r²SCAN+rVV10 shifted to the HSE06 gap gives C10H8Cl2CoN2 (P-1) a photon energy hν at the 1 per micron onset of direct absorption of 3.25 eV, a calculated absorption threshold measured from the band-gap energy of 0.00 eV, a photon energy hν at the 10 per micron onset of direct absorption of 4.63 eV, a linear absorption coefficient (direct transitions, 589 nm) of 0.00 per μm and an ideal solar cell efficiency for a 0.5 μm thick absorber with direct absorption only of 2.4 %.
r²SCAN+rVV10 shifted to the HSE06 gap gives ScSbSe3 (P21/m) a long-wavelength index of refraction of 3.16, a high-frequency dielectric constant of 9.96, a n at 589 nm of 3.72, a Δn (long-wavelength limit) of 0.345, a birefringence (λ = 589 nm) of 0.593 and a photon energy hν at the 1 per micron onset of direct absorption of 1.73 eV.
r²SCAN gives Sn2AlInSr3 (Imm2) a real dielectric function ε_1(633 nm) of 11 and an ε_2 at 633 nm of 16.
r²SCAN+rVV10 gives PdBa2Sb2 (C2/m) an Im ε_inter at ħω = 0.5 eV of 14, an Im ε_inter at ħω = 0.75 eV of 12, an Im ε_inter at ħω = 1 eV of 10, an Im ε_inter at ħω = 1.25 eV of 4.7, an Im ε_inter at ħω = 1.5 eV of 11 and an Im ε_inter at ħω = 2 eV of 11.
r²SCAN+U shifted to the HSE06 gap predicts that FeIn3Ti2O10 (P21) has a long-wavelength index of refraction of 2.20, a high-frequency dielectric constant of 4.82, a n at 589 nm of 2.28, a Δn (long-wavelength limit) of 0.134, a birefringence (λ = 589 nm) of 0.142 and a V-number of 20.
r²SCAN+U predicts that V3Mn3Ag2O12 (C2/c) has an electron density-of-states effective mass of 5.6 m_0, a N_c at room temperature of 3.3e+20 per cm³, a separation between the lowest conduction band and the next one of the same spin of 0.04 eV, an absolute energy difference between the majority- and minority-spin conduction band edges of 1.52 eV, an effective mass of holes of 6.1 m_0 and a m_h* (DOS) of 5.0 m_0.
r²SCAN gives Ni12Eu2P7 (P-6) a DOS at E_F of 0.74 per eV per atom.
r²SCAN gives In3IrLa3Ge2 (P-62m) an Im ε_inter at ħω = 3 eV of 20 and an Im ε_inter at ħω = 5 eV of 7.3.
r²SCAN gives LaSr3Si8 (P-4m2) a 4d-projected local density of states at the Fermi level per eV per strontium atom of 0.16, a 5d-projected local density of states at the Fermi level per eV per lanthanum atom of 0.25, a 4f-projected local density of states at the Fermi level per eV per lanthanum atom of 0.12 and a 3p-projected local density of states at the Fermi level per eV per silicon atom of 0.21.
r²SCAN predicts that TaTiLaO6 (C2) has an electron density-of-states effective mass of 10 m_0, a N_c at room temperature of 8e+20 per cm³, an energy separation to the next conduction band of 0.00 eV, an effective mass of holes of 3.9 m_0, a m_h* (DOS) of 5.1 m_0 and a hole effective density of states (Nv) at room temperature of 2.9e+20 per cm³.
r²SCAN predicts that InZn5Zr6 (Immm) has an interband ε_2 averaged over 800–2500 nm of 29.
r²SCAN predicts that Pd6ZrMg5 (Immm) (remark: metallic, and in good metals electrons carry most of the heat) has a K/μ of 3.32, a longitudinal sound velocity v_L of 4.57 km s⁻¹, a shear-wave speed c_s of 2.12 km s⁻¹, a mean sound speed of 2.39 km s⁻¹, a characteristic Debye temperature Θ of 280 K and a minimal lattice thermal conductivity (k_min) of 0.76 W/(m K).